Formula; Symmetry; Case; Functional; Remark; Result
BaI2O6 (110) surface; C2/c; 12.3 Å thick; sX-LDA; -; conduction band minimum below the vacuum level 2.7 eV
MgCoZn11; P-1; V_Zn (q = 0) (next to 2 Co and 8 Zn), 26 atoms per supercell; HSE06; -; density of states N(E) averaged over approximately EF ± 0.4 eV 0.255 states/eV per atom
AgSnBi; R-3m; Ag_Sn (q = 0), 24 atoms per supercell; vdW-DF-cx; -; density of states N(E) averaged over approximately EF ± 0.4 eV 0.251 states/eV per atom
NaLi2Au3C6; R32; -; PET-OMAD-S (machine-learned potential); -; atomic volume 17 Å3/atom
Ru2GeSi; Fm-3m; -; PET-OMat-S (machine-learned potential); -; "longitudinal wave speed cL in a polycrystal 6.109 km s⁻¹; polycrystalline transverse sound velocity 3.176 km s⁻¹; elastic-constant Debye temperature TD 446.6 K"
ScTiAg4 (101) surface; P4/mmm; 12.8 Å thick; HSE12; doubtful: it includes the strain energy of another functional's geometry; surface formation energy 1.4 J/m2
GaAlAs2; P1; Te substituting for As (site 1 of 6), 1 in 12; LDA; doubtful: it includes the strain energy of another functional's geometry; ΔE_sub 0.9 eV
Pu2Pd2In (100) surface; P4/mbm; 3.7 Å thick; r²SCAN; "not the ground state; doubtful: it includes the strain energy of another functional's geometry"; surface formation energy 1.2 J/m2